First-principles data

1. La-Hf-Rh compound LaHfRh2 in P4/mmm: r2SCAN meta-GGA V/N 19.8 Å^3/atom
2. HfAg2 in P6/mmm: DFT-LDA E_f -0.09 eV per atom
3. ordered K0.5Rb0.5GaTe2 in I422: SevenNet-0 (machine-learned potential) speed of sound (shear waves, polycrystal) 1.130 km s⁻¹, elastic-constant Debye temperature TD 115.5 K
4. Ca-Ag-Cu compound CaAgCu in P4/nmm: DFT (PBEsol) V/N 20.6 Å^3/atom
5. Au-Ga compound AuGa in Pnma: rMS-RPBEl E_f -0.30 eV per atom
6. ordered AlAs0.5Sb0.5 in R3m: DFT (PBEsol) (remark: without LO-TO splitting) ω_max(Γ) 355 cm⁻¹
7. Cu6SiO8 in F-43m: MACE-MPA-0 (machine-learned potential) (remark: without LO-TO splitting) ω_max(Γ) 770 cm⁻¹
8. Ti-Au-In compound TiAuIn in F-43m, on the lattice of HfAuIn: SCAN calculated band gap 0.61 eV
9. BaRh3B2 in P6/mmm, +1% biaxial strain in the (0001) plane: HSE06 hybrid DFT near-Fermi-level density of states (DOS, window half-width ≈ 0.2 eV) 0.230 states/eV per atom, energy relative to the unstrained structure 3.622 meV/atom, half-trace of the in-plane stress tensor (compression negative) 4.159 GPa
10. RbTlBa2Cl6 in R3: mTASK mh* (harmonic average over directions) 6.958 m_0
11. Hf6W3PdAu2 in Cmmm: r2SCAN meta-GGA V/N 18.6 Å^3/atom
12. CrNbC2 (chromium niobium carbide) in Pmm2: optB86b-vdW V/N 10.0 Å^3/atom